{"formula": "N₂SiZn", "sg": "P3m1", "case": "at 6 GPa", "xc": "LDA", "calculated band-gap energy [eV]": 1.18}
{"formula": "Ga2AlSb3", "sg": "P3m1", "xc": "r2SCAN", "volume per atom [A^3/atom]": 29.1}
{"formula": "AlAsMn₂", "sg": "P2₁", "xc": "PBEsol", "magnetic moment [μ_B/atom]": 0.97}
{"formula": "Si₄TaW", "sg": "Cmmm", "case": "-1.5% uniaxial strain along [001]", "xc": "r2SCAN", "lowest zone-centre optic mode frequency (negative when imaginary) [cm⁻¹]": 150.1}
{"formula": "C1b MnPtSn", "case": "at 12 GPa", "xc": "PW91", "magnetic moment [μ_B/atom]": 1.09, "experiment": "MnPtSn (C1b, F-43m) at ambient pressure: saturation moment per atom = 1.17 μB"}
{"formula": "CuO", "sg": "P4₂/mnm", "xc": "PBEsol", "lowest zone-centre optic mode frequency (negative when imaginary) [cm⁻¹]": 40.73}
{"formula": "CuNbO₃", "sg": "Cc", "xc": "PBE+U", "remark": "doubtful: it includes the strain energy of another functional's geometry", "E − E(R-3c) [meV per atom]": -3.14}
{"formula": "O₂Ti", "sg": "P4₂/nmc", "case": "at 8 GPa", "xc": "PET-MAD-S 1.6 (machine-learned potential)", "remark": "without LO-TO splitting", "highest phonon wavenumber at q = 0 (without LO–TO splitting) [cm⁻¹]": 708, "experiment": "O2Ti (rutile, P42/mnm) at ambient pressure: highest zone-centre phonon = 24.78 THz (B2g mode, Raman scattering)"}
{"formula": "MgO₂Zn", "sg": "P-6m2", "case": "+1.6% uniaxial strain along [0001], other dimensions held", "xc": "PBEsol+D3(BJ)", "E_strain [meV per atom]": 2.023, "applied uniaxial stress (σ > 0 for tension) [GPa]": 3.616}
{"formula": "MoS₂", "case": "2D form, +1.2% biaxial strain in its plane", "xc": "MACE-MPA-0 (machine-learned potential)", "lowest zone-centre optic mode frequency (negative when imaginary) [cm⁻¹]": 246.6}
{"formula": "CoP₄", "sg": "Immm", "case": "at 6 GPa", "xc": "PBEsol", "longest Co–X distance (X = first-shell neighbor) [angstrom]": 2.299, "ΔV/V [%]": -9.015}
{"formula": "GeSiSn₂", "sg": "R3m", "xc": "RPBE", "compression modulus [GPa]": 42}
{"formula": "AlIn₂O₆Y", "sg": "R3", "xc": "SevenNet-l3i5 (machine-learned potential)", "shear modulus (VRH average) [GPa]": 67.31, "VRH Young's modulus [GPa]": 175.5, "stiffness matrix element C11 [GPa]": 280.6, "stiffness matrix element C12 [GPa]": 139.7, "stiffness matrix element C13 [GPa]": 91.29, "stiffness matrix element C33 [GPa]": 183.3}
{"formula": "HfO₄Zr", "sg": "P2₁/m", "xc": "MACE-MPA-0+D3(BJ) (machine-learned potential)", "volume per atom [A^3/atom]": 11.3}
{"formula": "Ga4P", "sg": "P-43m", "xc": "PBEsol", "calculated band-gap energy [eV]": 0.00}
{"formula": "S₇TeW₄", "sg": "P3m1", "xc": "PBE+D3(BJ)", "electron band mass [m0]": 0.45}
{"formula": "HfN₃NbTi", "sg": "P-3m1", "case": "+3% uniaxial strain along [0001]", "xc": "r2SCAN", "DOS within ~0.4 eV of EF [states/eV per atom]": 0.393, "E_strain [meV per atom]": 8.537, "applied uniaxial stress (σ > 0 for tension) [GPa]": 8.768}
{"formula": "Fe2CoPdNi4", "sg": "Pmmm", "case": "-0.75% uniaxial strain along [010]", "xc": "PBEsol", "magnetic moment [μ_B/atom]": 1.29}
{"formula": "BiCuS₄Zn", "sg": "I-4", "case": "at 0.5 GPa", "xc": "PBE", "volume per atom [A^3/atom]": 23.0}
{"formula": "La₃O₈Re", "sg": "Cmcm", "case": "+1% uniaxial strain along [100], other dimensions held", "xc": "PBEsol", "mean nearest-neighbour (NN) spacing [angstrom]": 2.080, "smallest first-neighbour distance of rhenium [angstrom]": 1.842, "longest Re–X distance (X = first-shell neighbor) [angstrom]": 1.949}
{"formula": "BaTi2HfO6", "sg": "P4/mmm", "xc": "PBEsol", "ΔHf [eV per atom]": -2.82}
{"formula": "InNiO₄Sr", "sg": "Pnma", "xc": "PBE+U", "magnetic moment [μ_B/atom]": 0.00}
{"formula": "NbS₈W₃", "sg": "Pm", "xc": "PET-OMAD-S (machine-learned potential)", "remark": "doubtful: it includes the strain energy of another functional's geometry", "ΔHf [eV per atom]": -0.77}
{"formula": "La2FeGaO6", "sg": "P4/mmm", "xc": "MACE-MPA-0 (machine-learned potential)", "lowest zone-centre optic mode frequency (negative when imaginary) [cm⁻¹]": -56.77}